{"formula": "amorphous ZrO2 network", "case": "reaction Zr-O + H2S → Zr-SH + H-O of one molecule with one Zr-O bond, at one 2.23 Å bond picked for a low transition state, with the attacked Zr bonded to 6 O, and the leaving O to 4 Zr at angles of 96°, 100° and 121° to the bond, at the transition state", "xc": "r2SCAN+rVV10", "remark": "a learned potential made the glass; other bonds change too; the attacked bond doesn't fully break", "partial-Hessian imaginary frequency (remaining host atoms fixed) [cm-1]": 370, "leaving-group distance d(Zr–O_lg) at the attacked Zr [angstrom]": 2.42, "Zr···S separation of the attacked centre and the guest molecule's S [angstrom]": 2.86, "separation between the incoming molecule's S and the transferred H [angstrom]": 1.49, "distance of the transferred hydrogen atom from the leaving oxygen atom [angstrom]": 1.50}
{"formula": "amorphous HfAl2O5 network", "case": "reaction Hf-O + H2 → Hf-H + H-O of one molecule with one Hf-O bond, at one 2 Å bond picked as typical, with the attacked Hf bonded to 7 O, and the leaving O to 1 Al and 2 Hf at angles of 103° and 121° to the bond, at the transition state", "xc": "r2SCAN+rVV10", "remark": "a learned potential made the glass; the attacked bond doesn't fully break", "partial-Hessian imaginary frequency (remaining host atoms fixed) [cm-1]": 491, "leaving-group distance d(Hf–O_lg) at the attacked Hf [angstrom]": 2.15, "r(Hf_attacked–H_mol) for the molecule's attacking atom [angstrom]": 2.07, "interatomic distance between the reacting molecule's attacking H and the migrating H [angstrom]": 1.16, "distance of the transferred hydrogen atom from the leaving oxygen atom [angstrom]": 1.12}
{"formula": "amorphous GeSe", "case": "reaction Ge-Se + NH3 → Ge-NH2 + H-Se of one molecule with one Ge-Se bond, at one 2.5 Å bond picked for a low transition state, with the attacked Ge bonded to 2 Se, and the leaving Se to 2 Ge at an angle of 93° to the bond, at the transition state", "xc": "r2SCAN+rVV10", "remark": "a learned potential made the glass; the attacked bond doesn't fully break", "partial-Hessian imaginary frequency (remaining host atoms fixed) [cm-1]": 331, "leaving-group distance d(Ge–Se_lg) at the attacked Ge [angstrom]": 2.85, "Ge···N separation of the attacked centre and the guest molecule's N [angstrom]": 1.87, "separation between the incoming molecule's N and the transferred H [angstrom]": 1.85, "distance of the transferred hydrogen atom from the leaving selenium atom [angstrom]": 1.54}
{"formula": "amorphous GeSe2", "case": "reaction Ge-Se + HCl → Ge-Cl + H-Se of one molecule with one Ge-Se bond, at one 2.5 Å bond picked for a low transition state, with the attacked Ge bonded to 3 Se, and the leaving Se to 2 Ge at an angle of 93° to the bond, at the transition state", "xc": "r2SCAN+rVV10", "remark": "a learned potential made the glass", "partial-Hessian imaginary frequency (remaining host atoms fixed) [cm-1]": 41, "leaving-group distance d(Ge–Se_lg) at the attacked Ge [angstrom]": 3.29, "Ge···Cl separation of the attacked centre and the guest molecule's Cl [angstrom]": 2.95, "separation between the incoming molecule's Cl and the transferred H [angstrom]": 1.42, "distance of the transferred hydrogen atom from the leaving selenium atom [angstrom]": 1.92}
{"formula": "amorphous Hf2Si2O5N2 network", "case": "reaction Si-O + HBr → Si-Br + H-O of one molecule with one Si-O bond, at one 1.67 Å bond picked as typical, with the attacked Si bonded to 2 O and 2 N, and the leaving O to 2 Si at an angle of 129° to the bond, at the transition state", "xc": "r2SCAN+rVV10", "remark": "a learned potential made the glass; other bonds change too; the highest of 2 saddles", "partial-Hessian imaginary frequency (remaining host atoms fixed) [cm-1]": 129, "leaving-group distance d(Si–O_lg) at the attacked Si [angstrom]": 1.77, "Si···Br separation of the attacked centre and the guest molecule's Br [angstrom]": 3.01, "separation between the incoming molecule's Br and the transferred H [angstrom]": 1.58, "distance of the transferred hydrogen atom from the leaving oxygen atom [angstrom]": 1.34}
{"formula": "amorphous Si4O5N2 network", "case": "reaction Si-O + HCl → Si-Cl + H-O of one molecule with one Si-O bond, at one 1.61 Å bond picked as typical, with the attacked Si bonded to 2 O and 2 N, and the leaving O to 2 Si at an angle of 167° to the bond, at the transition state", "xc": "r2SCAN+rVV10", "remark": "a learned potential made the glass; the highest of 2 saddles; a higher saddle may lie on the way", "partial-Hessian imaginary frequency (remaining host atoms fixed) [cm-1]": 360, "leaving-group distance d(Si–O_lg) at the attacked Si [angstrom]": 1.85, "Si···Cl separation of the attacked centre and the guest molecule's Cl [angstrom]": 2.10, "separation between the incoming molecule's Cl and the transferred H [angstrom]": 3.46, "distance of the transferred hydrogen atom from the leaving oxygen atom [angstrom]": 1.22}
{"formula": "non-crystalline SiC hydrogenated to 42 at.% H (cell formula Si40C44H60)", "case": "reaction Si-H + CH3OH → Si-OCH3 + H2 of one molecule with one Si-H bond, at one 1.49 Å bond picked for a low transition state, with the attacked Si bonded to 1 H and 3 C, and the leaving H to 1 Si, at the transition state", "xc": "r2SCAN+rVV10", "remark": "the glass is a bond-switching model", "partial-Hessian imaginary frequency (remaining host atoms fixed) [cm-1]": 1020, "leaving-group distance d(Si–H_lg) at the attacked Si [angstrom]": 1.81, "Si···O separation of the attacked centre and the guest molecule's O [angstrom]": 1.84, "separation between the incoming molecule's O and the transferred H [angstrom]": 1.10, "H–H distance between the leaving and transferred atoms [angstrom]": 1.19}
{"formula": "H-free amorphous silicon oxycarbide with 9 at.% C (Si42C10O64 model)", "case": "reaction Si-C + HCl → Si-Cl + H-C of one molecule with one Si-C bond, at one 1.88 Å bond picked for a low product, with the attacked Si bonded to 3 O and 1 C, and the leaving C to 4 Si at angles of 108°, 110° and 128° to the bond, at the transition state", "xc": "r2SCAN+rVV10", "remark": "the glass is a bond-switching model; other bonds change too; the highest of 2 saddles", "partial-Hessian imaginary frequency (remaining host atoms fixed) [cm-1]": 1060, "leaving-group distance d(Si–C_lg) at the attacked Si [angstrom]": 1.99, "Si···Cl separation of the attacked centre and the guest molecule's Cl [angstrom]": 2.74, "separation between the incoming molecule's Cl and the transferred H [angstrom]": 1.68, "distance of the transferred hydrogen atom from the leaving carbon atom [angstrom]": 1.47}
{"formula": "amorphous Zn2SiO4 network", "case": "reaction Si-O + NH3 → Si-NH2 + H-O of one molecule with one Si-O bond, at one 1.63 Å bond picked as typical, with the attacked Si bonded to 4 O, and the leaving O to 1 Si and 2 Zn at angles of 124° and 129° to the bond, at the transition state", "xc": "r2SCAN+rVV10", "remark": "a learned potential made the glass; other bonds change too; the attacked bond doesn't fully break", "partial-Hessian imaginary frequency (remaining host atoms fixed) [cm-1]": 179, "leaving-group distance d(Si–O_lg) at the attacked Si [angstrom]": 1.78, "Si···N separation of the attacked centre and the guest molecule's N [angstrom]": 2.27, "separation between the incoming molecule's N and the transferred H [angstrom]": 1.58, "distance of the transferred hydrogen atom from the leaving oxygen atom [angstrom]": 1.03}
{"formula": "normal-density amorphous SiO2 generated by bond switching", "case": "reaction Si-O + H2 → Si-H + H-O of one molecule with one Si-O bond, at one 1.6 Å bond picked as typical, with the attacked Si bonded to 4 O, and the leaving O to 2 Si at an angle of 147° to the bond, at the transition state", "xc": "r2SCAN+rVV10", "remark": "the glass is a bond-switching model", "partial-Hessian imaginary frequency (remaining host atoms fixed) [cm-1]": 876, "leaving-group distance d(Si–O_lg) at the attacked Si [angstrom]": 1.81, "r(Si_attacked–H_mol) for the molecule's attacking atom [angstrom]": 1.60, "interatomic distance between the reacting molecule's attacking H and the migrating H [angstrom]": 1.18, "distance of the transferred hydrogen atom from the leaving oxygen atom [angstrom]": 1.11}
{"formula": "SiOₓ glass (x = 1.75, simulated as Si40O70)", "case": "reaction Si-O + H2 → Si-H + H-O of one molecule with one Si-O bond, at one 1.62 Å bond picked as typical, with the attacked Si bonded to 4 O, and the leaving O to 2 Si at an angle of 125° to the bond, at the transition state", "xc": "r2SCAN+rVV10", "remark": "the glass is a bond-switching model", "partial-Hessian imaginary frequency (remaining host atoms fixed) [cm-1]": 1234, "leaving-group distance d(Si–O_lg) at the attacked Si [angstrom]": 1.79, "r(Si_attacked–H_mol) for the molecule's attacking atom [angstrom]": 1.64, "interatomic distance between the reacting molecule's attacking H and the migrating H [angstrom]": 1.17, "distance of the transferred hydrogen atom from the leaving oxygen atom [angstrom]": 1.13}
{"formula": "amorphous MgAl2O4", "case": "reaction Al-O + HF → Al-F + H-O of one molecule with one Al-O bond, at one 1.84 Å bond picked for a low transition state, with the attacked Al bonded to 5 O, and the leaving O to 2 Al and 1 Mg at angles of 94° and 141° to the bond, at the transition state", "xc": "r2SCAN+rVV10", "remark": "a learned potential made the glass; the attacked bond doesn't fully break", "partial-Hessian imaginary frequency (remaining host atoms fixed) [cm-1]": 242, "leaving-group distance d(Al–O_lg) at the attacked Al [angstrom]": 1.86, "Al···F separation of the attacked centre and the guest molecule's F [angstrom]": 2.75, "separation between the incoming molecule's F and the transferred H [angstrom]": 0.96, "distance of the transferred hydrogen atom from the leaving oxygen atom [angstrom]": 1.95}
{"formula": "a-SiO2 with OH:Si = 1:6 (Si36O75H6 cell)", "case": "reaction Si-OH + HBr → Si-Br + H2O of one molecule with one Si-OH bond, at one 1.61 Å bond picked for a low transition state, with the attacked Si bonded to 4 O, and the leaving O to 1 H and 1 Si at an angle of 125° to the bond, at the transition state", "xc": "r2SCAN+rVV10", "remark": "the glass is a bond-switching model; the highest of 2 saddles", "partial-Hessian imaginary frequency (remaining host atoms fixed) [cm-1]": 89, "leaving-group distance d(Si–O_lg) at the attacked Si [angstrom]": 1.97, "Si···Br separation of the attacked centre and the guest molecule's Br [angstrom]": 2.33, "separation between the incoming molecule's Br and the transferred H [angstrom]": 2.49, "distance of the transferred hydrogen atom from the leaving oxygen atom [angstrom]": 0.97}
{"formula": "amorphous LaAlO3", "case": "reaction Al-O + CH3OH → Al-OCH3 + H-O of one molecule with one Al-O bond, at one 1.78 Å bond picked for a low transition state and for a low product, with the attacked Al bonded to 4 O, and the leaving O to 3 Al and 1 La at angles of 91°, 92° and 175° to the bond, at the transition state", "xc": "r2SCAN+rVV10", "remark": "a learned potential made the glass; other bonds change too; the attacked bond doesn't fully break", "partial-Hessian imaginary frequency (remaining host atoms fixed) [cm-1]": 91, "leaving-group distance d(Al–O_lg) at the attacked Al [angstrom]": 1.94, "Al···O separation of the attacked centre and the guest molecule's O [angstrom]": 2.08, "separation between the incoming molecule's O and the transferred H [angstrom]": 1.07, "distance of the transferred hydrogen atom from the leaving oxygen atom [angstrom]": 1.41}
{"formula": "amorphous WO3 network", "case": "reaction W-O + NH3 → W-NH2 + H-O of one molecule with one W-O bond, at one 1.93 Å bond picked as typical, with the attacked W bonded to 6 O, and the leaving O to 2 W at an angle of 109° to the bond, at the transition state", "xc": "r2SCAN+rVV10", "remark": "a learned potential made the glass; its cells are open ones, with large voids; the attacked bond doesn't fully break", "partial-Hessian imaginary frequency (remaining host atoms fixed) [cm-1]": 660, "leaving-group distance d(W–O_lg) at the attacked W [angstrom]": 2.16, "W···N separation of the attacked centre and the guest molecule's N [angstrom]": 2.10, "separation between the incoming molecule's N and the transferred H [angstrom]": 1.49, "distance of the transferred hydrogen atom from the leaving oxygen atom [angstrom]": 1.07}